Calculated properties

| formula | case | theory | remark | result |
|---|---|---|---|---|
| equilibrium between [Hg(C2H5NO2)(OH)]⁺ + H2O and [Hg(C2H4NO2)(OH)(H2O)] + H⁺ in water | ligand, in any protonation state: glycinate | DLPNO-CCSD(T)/CBS//B3LYP-D4 plus ωB97M-V/SMD solvation with no outer waters and a literature proton hydration energy | the same calculation in ωB97M-V/SMD missed its lab check; the method's mean absolute error on like measurements is 4.4 log units | dissociation constant (pKa, 25 °C) 3.7 |
| ionization of [WO2(C2H4O2)2(OH)2] in water to its conjugate base [WO2(C2H3O2)2(OH)(H2O)]⁻ and H⁺ | ligand, in any protonation state: acetate | ωB97M-V/SMD//B3LYP-D4 with no outer waters and a literature proton hydration energy | this method missed its lab check; the method's mean absolute error on like measurements is 4.1 log units | dissociation constant (pKa, 25 °C) -0.6; standard Gibbs free energy of reaction at 25 °C -3.4 kJ mol⁻¹ |
| formation of neutral [Mn(SO4)(H2O)5] and H⁺ from the [Mn(HSO4)(H2O)5]⁺ cation in water | ligand, in any protonation state: sulfate | LC-ωPBE-D3(BJ)/SMD//B3LYP-D4 with no outer waters and a literature proton hydration energy | the same calculation in ωB97M-V/SMD missed its lab check; the method's mean absolute error on like measurements is 4.1 log units | dissociation constant (pKa, 25 °C) -0.6 |
| acid dissociation [Cd(SO4)(H2O)5] ⇌ [Cd(SO4)(OH)(H2O)3]⁻ + H2O + H⁺ in aqueous solution | ligand, in any protonation state: sulfate | LC-ωPBE-D3(BJ)/SMD//B3LYP-D4 with no outer waters and a literature proton hydration energy | the same calculation in ωB97M-V/SMD missed its lab check; the method's mean absolute error on like measurements is 4.1 log units | dissociation constant (pKa, 25 °C) 12.5 |
| Bi(C2H6O7P2)(H2O)6+ = Bi(C2H5O7P2)(H2O)4 + 2 H2O + H+ (aqueous) | ligand, in any protonation state: 1-hydroxyethane-1,1-diphosphonate | ωB97M-V/C-PCM//B3LYP-D4 with no outer waters and a literature proton hydration energy | the same calculation in ωB97M-V/SMD missed its lab check | dissociation constant (pKa, 25 °C) -4.8 |
| acid dissociation [Zr(H3SiO4)2(OH)2(H2O)3] ⇌ [Zr(H3SiO4)2(OH)3(H2O)]⁻ + H2O + H⁺ in aqueous solution | ligand, in any protonation state: silicate | PBE0-D3(BJ)/SMD//B3LYP-D4 with 12 explicit outer waters | the same calculation in ωB97M-V/SMD missed its lab check; the method's mean absolute error on like measurements is 2.2 log units | dissociation constant (pKa, 25 °C) 4.3 |
| the aqueous equilibrium [Sn(C6H5N3)(H2O)3]²⁺ ⇌ [Sn(C6H5N3)(OH)(H2O)2]⁺ + H⁺ | ligand, in any protonation state: benzotriazole | PBE0-D3(BJ)/SMD//B3LYP-D4 with 12 explicit outer waters | the same calculation in ωB97M-V/SMD missed its lab check; the method's mean absolute error on like measurements is 2.2 log units | dissociation constant (pKa, 25 °C) 3.7 |
| [Ce(C2H7O7P2)(H2O)7]³⁺(aq) ⇌ [Ce(C2H6O7P2)(H2O)7]²⁺(aq) + H⁺(aq) | ligand, in any protonation state: 1-hydroxyethane-1,1-diphosphonate | LC-ωPBE-D3(BJ)/SMD//B3LYP-D4 with no outer waters and a literature proton hydration energy | the same calculation in ωB97M-V/SMD missed its lab check; the method's mean absolute error on like measurements is 4.1 log units | dissociation constant (pKa, 25 °C) -6.6 |
| acid dissociation [MoO2(C2H3O2)(C2H4O2)(OH)(H2O)] ⇌ [MoO3(C2H3O2)(C2H4O2)]⁻ + H2O + H⁺ in aqueous solution | ligand, in any protonation state: acetate | ωB97M-V/SMD//B3LYP-D4 with 12 explicit outer waters | this method missed its lab check; the method's mean absolute error on like measurements is 1.6 log units | dissociation constant (pKa, 25 °C) 2.1; standard Gibbs free energy of reaction at 25 °C 11.9 kJ mol⁻¹ |
| the aqueous equilibrium [Pt(C2H8N2)(H2O)2]²⁺ ⇌ [Pt(C2H8N2)(OH)(H2O)]⁺ + H⁺ | ligand, in any protonation state: ethylenediamine | PBE0-D3(BJ)/SMD//B3LYP-D4 with 12 explicit outer waters | the same calculation in ωB97M-V/SMD missed its lab check; the method's mean absolute error on like measurements is 2.2 log units | dissociation constant (pKa, 25 °C) 4.0 |
| aqueous equilibrium [Cu(C10H13N2O8)(H2O)]²⁻ ⇌ [Cu(C10H12N2O8)(H2O)]³⁻ + H⁺ | ligand, in any protonation state: ethylenediaminetetraacetate | PBE0-D3(BJ)/SMD//B3LYP-D4 with no outer waters and a literature proton hydration energy | the same calculation in ωB97M-V/SMD missed its lab check; the method's mean absolute error on like measurements is 4.1 log units | dissociation constant (pKa, 25 °C) 12.2 |
| equilibrium between [Sr(C3H3O4)(H2O)6]⁺ + H2O and [Sr(C3H2O4)(H2O)7] + H⁺ in water | ligand, in any protonation state: malonate | r2SCAN-D4/SMD//B3LYP-D4 with 12 explicit outer waters | the same calculation in ωB97M-V/SMD missed its lab check; the method's mean absolute error on like measurements is 2.6 log units | dissociation constant (pKa, 25 °C) 1.4 |
| Hg(C5H7O2)(H2O)3+ = Hg(C5H7O2)(OH) + 2 H2O + H+ (aqueous) | ligand, in any protonation state: acetylacetonate | PBE0-D3(BJ)/SMD//B3LYP-D4 with no outer waters and a literature proton hydration energy | the same calculation in ωB97M-V/SMD missed its lab check; the method's mean absolute error on like measurements is 4.1 log units | dissociation constant (pKa, 25 °C) -1.5 |
| ionization of [La(C2H5O7P2)(H2O)5] in water to its conjugate base [La(C2H4O7P2)(H2O)5]⁻ and H⁺ | ligand, in any protonation state: 1-hydroxyethane-1,1-diphosphonate | PBE0-D3(BJ)/SMD//B3LYP-D4 with 12 explicit outer waters | the same calculation in ωB97M-V/SMD missed its lab check; the method's mean absolute error on like measurements is 2.2 log units | dissociation constant (pKa, 25 °C) 4.4 |
| the aqueous equilibrium [Ni(C3H4N2)2(H2O)4]²⁺ ⇌ [Ni(C3H4N2)2(OH)(H2O)3]⁺ + H⁺ | ligand, in any protonation state: imidazole | PBE0-D3(BJ)/SMD//B3LYP-D4 with 12 explicit outer waters | the same calculation in ωB97M-V/SMD missed its lab check; the method's mean absolute error on like measurements is 2.2 log units | dissociation constant (pKa, 25 °C) 7.4 |
| the aqueous equilibrium [Cd(C2HO4)(H2O)5]⁺ ⇌ [Cd(C2O4)(H2O)4] + H2O + H⁺ | ligand, in any protonation state: oxalate | PBE0-D3(BJ)/SMD//B3LYP-D4 with 12 explicit outer waters | the same calculation in ωB97M-V/SMD missed its lab check; the method's mean absolute error on like measurements is 2.2 log units | dissociation constant (pKa, 25 °C) -0.6 |
| ionization of [WO2(C2H3O2)(OH)(H2O)2] in water to its conjugate base [WO2(C2H3O2)(OH)2(H2O)]⁻ and H⁺ | ligand, in any protonation state: acetate | PBE0-D3(BJ)/SMD//B3LYP-D4 with 12 explicit outer waters | the same calculation in ωB97M-V/SMD missed its lab check; the method's mean absolute error on like measurements is 2.2 log units | dissociation constant (pKa, 25 °C) 3.6 |
| [Ce(HSO4)(H2O)7]³⁺(aq) ⇌ [Ce(SO4)(H2O)7]²⁺(aq) + H⁺(aq) | ligand, in any protonation state: sulfate | r2SCAN-D4/SMD//B3LYP-D4 with 12 explicit outer waters | the same calculation in ωB97M-V/SMD missed its lab check; the method's mean absolute error on like measurements is 2.6 log units | dissociation constant (pKa, 25 °C) -8.6 |
| the aqueous equilibrium [Pd(C2H4NO2)(H2O)2]⁺ ⇌ [Pd(C2H4NO2)(OH)(H2O)] + H⁺ | ligand, in any protonation state: glycinate | ωB97M-V/SMD//B3LYP-D4 with no outer waters and a literature proton hydration energy | this method missed its lab check; the method's mean absolute error on like measurements is 4.1 log units; a structure keeps a stray imaginary mode | dissociation constant (pKa, 25 °C) 3.6; standard Gibbs free energy of reaction at 25 °C 20.3 kJ mol⁻¹ |